Calculated properties

In experiments on In2O3 (Ia-3), the ionisation energy is 8.15 eV. When the (0001) surface plane of rhombohedral In2O3 (7.3 Å film) is calculated with PBEsol+D3(BJ), the IP is 6.73 eV.
We ran PBE on the (11-20) surface plane of Cd2SeTe (space group P3m1) (4.5 Å film) and found that its IP is 5.72 eV.
We ran PBE on the (001) surface plane of B1 ScN (11.3 Å film) and found that its IP is 3.55 eV.
When a (10-10)-cut slab of AlN (about 14 Å thick, with In for the outermost Al) is calculated with PBE0@PBE, the IP is 5.94 eV.
When a sheet of GeSb2SeTe3 (space group R3m) (2 layers) is calculated with LDA (remark: doubtful: the k-points may have missed a band edge, or a crossing of bands), the IP is 3.84 eV.
We ran r²SCAN on an isolated sheet of Tl2O and found that its IP is 5.01 eV.
When the (101) surface plane of TlSe-type TlInTe2 (5.4 Å film) is calculated with optB88-vdW (remark: doubtful: the cells may differ in a second way, such as a distortion that only some of them made, so their differences needn't come from the stated change), the IP is 4.73 eV.
When the (100) surface plane of InSc4N5 (space group I4/m) (10.8 Å film) is calculated with PBE, the IP is 3.86 eV.
Experimentally, ZnO (P63mc) has an ionisation energy of 7.7 eV (hole-blocking layer, quoted as HOMO level). When the (110) surface of ZnO (space group F-43m) (8.2 Å film) is calculated with HSE06@PBE, the IP is 7.49 eV.
When the (110) surface plane of ZrHfO4 (space group I41/a) (7.1 Å film) is calculated with HSE06@PBE, the IP is 7.01 eV.
As measured, GaN (P63mc) has an ionisation energy of 7.5 eV (p-type; sum of electron affinity and band gap). We ran PBE on the (10-10) surface plane of wurtzite GaN (space group P63mc) (5.5 Å film) and found that its IP is 5.73 eV.
When the (11-20) surface plane of anti-CdCl2-type Cs2O (space group R-3m) (4.1 Å film) is calculated with optB88-vdW, the IP is 2.34 eV.
When the (100) surface plane of ZnMgO2 (space group C2/m) (6.4 Å film) is calculated with AM05, the IP is 4.96 eV.
We ran LDA on the (10-11) surface plane of hexagonal-diamond Ge (space group P63/mmc) (7.7 Å film, hydrogen-capped) and found that its IP is 4.61 eV.
We ran HSEsol on the (100) surface plane of SnSi2 (space group I41/amd) (6.1 Å film, hydrogen-capped) and found that its IP is 4.92 eV.
We ran r2SCAN+rVV10 on a (110) film of AlSb (about 13 Å thick) and found that its IP is 5.08 eV.
We ran HSE06 on an isolated sheet of tetradymite-type Sb2SeTe2 (3 layers) and found that its IP is 4.80 eV.
When the (110) surface plane of zinc blende SiC (20.1 Å film, hydrogen-capped) is calculated with PBE, the IP is 5.05 eV.
When an isolated sheet of GaSe is calculated with LDA, the IP is 5.38 eV.
When the (11-20) surface of HfZrNi2Sn2 (space group R3m) (4.3 Å film) is calculated with PBE, the IP is 4.09 eV.
We ran PBE on the (0001) surface plane of phenacite-type Ge3N4 (6.2 Å film) and found that its IP is 6.21 eV.
We ran vdW-DF-cx on the (100) surface plane of PbFCl-type BaFCl (11.1 Å film) and found that its IP is 5.92 eV.
In experiments on CdTe (F-43m), the ionisation energy is 5.8 eV. We ran r2SCAN+D4 on the (11-20) surface plane of hexagonal CdTe (space group P63mc) (9.2 Å film) and found that its IP is 5.65 eV.
We ran rVV10 on an isolated sheet of r-BN (4 layers) (remark: doubtful) and found that its IP is 5.48 eV.
When a neutral Se vacancy in a sheet of GeAsSe (24-atom cell) is calculated with PBEsol (remark: doubtful), the IP is 5.63 eV.
We ran HSE06 on the (10-10) surface of Pb2SnSeTe2 (space group P-3m1) (15.7 Å film) and found that its IP is 4.71 eV.
When the (110) surface plane of Lu2Si2O7 (space group C2/m) (5.3 Å film) is calculated with BLYP, the IP is 5.97 eV.
We ran r²SCAN on the (010) surface of GaAl4As5 (space group Cm) (6.0 Å film) and found that its IP is 5.58 eV.
We ran HSE06@PBE on the (11-20) surface plane of Zn3MgS4 (space group P3m1) (9.6 Å film) and found that its IP is 6.96 eV.
We ran rev-vdW-DF2 on a sheet of WMoSe4 (space group Pmmn) (1 layer) and found that its IP is 5.43 eV.
We ran SCAN on the (100) surface plane of B3NP2 (space group Imm2) (6.0 Å film) and found that its IP is 5.81 eV.
When an isolated sheet of MoW2S5Te (space group Cm) (1 layer) is calculated with PBE (remark: doubtful), the IP is 5.74 eV.